1. Hf4O (Cmce), (131) surface: r2SCAN meta-GGA surface energy per unit area 2.21 J/m²
2. alacranite (As8S9), (0 0 1) face: r²SCAN+rVV10 surface energy per unit area 0.19 J/m²
3. RhAl31Sb8As24 (R3m): r²SCAN+rVV10 net magnetization 0.00 μB/atom
4. ReK4O4 (C2/m, No. 12): r2SCAN meta-GGA site magnetic moment (max.) 0.38 Bohr magnetons, magnetization 0.00 T, energy gain of the FM state over the most stable alternative spin configuration -2 meV per magnetic atom
5. V2O3 (Ibca, No. 73), (1 1 1) face: r²SCAN+U (remark: with the H2O split) energy change upon H2O adsorption on a metal or metalloid ion -1.20 eV, adsorption energy difference (H2O minus NH3) at a metal or metalloid cation site -0.10 eV
6. tetragonal CrB: DFT (PBEsol) net magnetization 0.00 μB/atom
7. Nb2Ti2C3 (C2/m, No. 12): r2SCAN meta-GGA ΔEf -0.81 eV/atom
8. NiSc2Si (P2_1/m, No. 11): r2SCAN meta-GGA net magnetization 0.00 μB/atom